Simulation summary

r2SCAN gives monoclinic Co3PdSb8 (space group #10) a L* of 78, a redness (a*) of -1, a b* coordinate in CIELAB colour space of -2 and a colour coordinate C* (CIELAB) of 2.
r²SCAN+rVV10 predicts that tetragonal Ag4SnTe5 (space group #87) has a L* of 73, a redness (a*) of 4, a b* coordinate in CIELAB colour space of 15 and a colour coordinate C* (CIELAB) of 15.
r2SCAN gives ThMgIr4 (space group F-43m) a L* of 85, a redness (a*) of -6, a b* coordinate in CIELAB colour space of 8 and a colour coordinate C* (CIELAB) of 10.
r2SCAN gives SrMg11Ag (space group C2/m) a L* of 92, a redness (a*) of 0.00, a b* coordinate in CIELAB colour space of 0.00 and a colour coordinate C* (CIELAB) of 0.00.